Simulation summary

Crystal	Case	Theory	Remark	Result
an O vacancy near the interface of nitrided SiO2 on the polar faces of 4H-SiC	2.3 Å into the amorphous SiO2 from interface 1, the Si face, (0001), of 4H-SiC against nitrided SiO2, total charge +1, reaction: Si-H-Si → Si-Si + H on a nearby anion	HSE06 + transition-state theory with a kT/h prefactor	one path at one site in one model; a higher saddle may be missing; not checked against measurements	log10 of the forward rate constant (s⁻¹) from the ZPE-corrected barrier at 125 °C -21.8; log10 of the forward rate constant (s⁻¹) from the ZPE-corrected barrier at 400 °C -7.4
near-interface O vacancy in interface model 2 of SiO2 on Si(001)	1.4 Å into the Si from interface 1, total charge 0, reaction: Si-Si + HCl → Si-Cl + H-Si	RPBE + transition-state theory with a kT/h prefactor	one path at one site in one model; may include a change elsewhere in the stack; not checked against measurements	log10 of the forward rate constant (s⁻¹) from the ZPE-corrected barrier at 125 °C -4.8; log10 of the forward rate constant (s⁻¹) from the ZPE-corrected barrier at 400 °C 2.6; log10(k_reverse [s⁻¹]) at 125 °C, incl. ZPE -2.2; log10(k_reverse [s⁻¹]) at 400 °C, incl. ZPE 4.2
non-defective Si-O bond near the SiO2-on-Si0.5Ge0.5(001) interface (Si0.5Ge0.5 strained to Si)	0.8 Å into the amorphous SiO2 from interface 1, total charge 0, reaction: among the atoms of Si-O + H2O, a step that breaks O-H and forms Si-O, Si-O and O-H	HSE06 + transition-state theory with a kT/h prefactor	one path at one site in one model; a more direct path may be much lower; not checked against measurements	log10 of the forward rate constant (s⁻¹) from the ZPE-corrected barrier at 125 °C -13.9; log10 of the forward rate constant (s⁻¹) from the ZPE-corrected barrier at 400 °C -2.7; log10(k_reverse [s⁻¹]) at 125 °C, incl. ZPE 2.9; log10(k_reverse [s⁻¹]) at 400 °C, incl. ZPE 7.2
Si dangling bond back-bonded to three O atoms near the interface of SiO2 on Si0.75Ge0.25(110) strained to Si	4.3 Å into the amorphous SiO2 from interface 2, total charge 0, reaction: Si-H + HF → Si-F + H2	HISS + transition-state theory with a kT/h prefactor	one path at one site in one model; not checked against measurements	log10 of the forward rate constant (s⁻¹) from the ZPE-corrected barrier at 125 °C -8.4; log10 of the forward rate constant (s⁻¹) from the ZPE-corrected barrier at 400 °C 0.5